Calculated properties

crystal	symmetry	system	theory	remark	calculated part of the gap that surface states fill [eV]	calculated reach of filled surface states into the gap [eV]	calculated reach of empty surface states into the gap [eV]
Y<sub>2</sub>GeO<sub>5</sub>	C2/c	face: (1 0 -1)	a search for surface states (r2SCAN)	-	0.30	0.28	0.02
Be<sub>7</sub>AlAsTe<sub>7</sub>	Pmm2	-	a search for surface states (r2SCAN+rVV10)	-	0.20	0.00	0.20
Mg<sub>6</sub>SbAsN<sub>2</sub>	Pmma	-	a search for surface states (r2SCAN+rVV10)	may differ on a face or cut of like energy	0.37	0.04	0.34
β-TlInS<sub>2</sub>	-	-	a search for surface states (r2SCAN+rVV10)	-	0.00	0.00	0.00
ZnAl2Te4	I-42m	-	a search for surface states (r2SCAN)	may differ on a face or cut of like energy	0.43	0.34	0.09
CaMg<sub>2</sub>As<sub>2</sub>	P-3m1	-	a search for surface states (r2SCAN)	-	0.00	0.00	0.00
BeSi<sub>4</sub>O<sub>9</sub>	P-1	-	a search for surface states (r2SCAN)	may differ on a face or cut of like energy	0.08	0.00	0.08
Sr<sub>2</sub>SiO<sub>4</sub>	Pnma	-	a search for surface states (r2SCAN)	may differ on a face or cut of like energy	1.05	0.42	0.63